According to PBE0-D3(BJ)//ωB97X-D3(BJ), the gas-phase oxidative addition IrCp(CO) + SiH2Cl2 → Ir(SiH2Cl)CpCl(CO) (remark: the same calculation in ωB97M-V missed its lab check on transition metals' reaction enthalpies; strong spin-orbit coupling is left out) has a reaction enthalpy at 298 K of -218.1 kJ/mol.
At the ωB97M-V//ωB97X-D3(BJ) level, the gas-phase dissociative ionization e⁻ + Ta(NtBu)(NEtMe) → Ta(NtBu)⁺ + NEtMe + 2 e⁻ (remark: not checked against measurements; a ground state's spin is unsure; spin-contaminated) shows a thermochemical threshold energy at 0 K of 10.54 eV.
According to RPBE//rev-vdW-DF2, the reaction RhCl(CO)2* → Rh(CO)2* + Cl* on Rh(111) precovered with 9.9 O per nm² (1.01 nm² cell) (remark: the layer rearranges into a higher form than its reference, and a lower one may exist; the search may have missed a lower arrangement of the layer) has an activation barrier from the adsorbed reactant of 0.72 eV, a reverse activation barrier from the separately adsorbed products of 0.30 eV, an energy of the transition state relative to the gas-phase reactant of 0.29 eV and an energy of the transition state less that on the clean surface, both relative to the gas of 2.02 eV.
According to r²SCAN + dilute-defect thermodynamics, a native silicon interstitial in RhSi [#62] (most stable open-site configuration found, dumbbells excluded) (remark: not checked against measurements) has an effective (Arrhenius) formation energy at 300 °C (stoichiometric crystal) of 2.95 eV, an effective (Arrhenius) formation energy at 300 °C (0.2 at.% excess Rh) of 4.56 eV and an effective (Arrhenius) formation energy at 300 °C (0.2 at.% excess Si) of 1.46 eV.
According to HSE06-D3(BJ)//r²SCAN+rVV10, the reaction O-H* + Hf(NMe2)4 → O-Hf(NMe2)3* + HNMe2 (Hf(NMe2)4 = tetrakis(dimethylamido)hafnium) at a full inhibitor layer of benzenethiol (bound by PhSH + OH* → C6H5S* + H2O; 4.2 per nm²) on amorphous HfO2 with 6.7 OH per nm² (1.19 nm² cell) (remark: not checked against measurements; a surface atom is drawn up, over an unknown barrier; one patch of a glass that a learned potential made) has a reaction energy (from the separated reactants to the adsorbed products) of 1.49 eV.
At the ωB97X-D3(BJ) level, gaseous LaBr3 (name: lanthanum tribromide) shows a La-Br distance (center to ligand) of 2.730 Å, a smallest Br-La-Br angle of 119 degrees and a largest Br-La-Br angle of 120 degrees.
According to r²SCAN, vacancy-assisted diffusion of substitutional silicon on aluminum sites in AlN (path: the lowest for long-range travel within one plane, charge -2) (remark: a rival form or path lies close; not checked against measurements) has a migration barrier at a hydrostatic volume change of -1.5% of 3.282 eV, a migration barrier at a hydrostatic volume change of +1.5% of 3.441 eV, a migration barrier at -2% biaxial strain in the (001) plane of 3.182 eV, a migration barrier at +2% biaxial strain in the (001) plane of 3.538 eV, a migration barrier at -1% strain under uniaxial stress along [100] in the most favourable orientation of 3.231 eV and a migration barrier at +1% strain under uniaxial stress along [100] in the most favourable orientation of 3.347 eV.
According to PBEsol, Zr-doped monoclinic (P21/c) HfO2 with 25% of the cation sites substituted, the dopants filling adjacent cation planes in turn, normal to the polar phase's c axis (no external stress, supercell composition Hf24Zr8O64) has a calculated band gap (counting any defect levels) of 3.81 eV.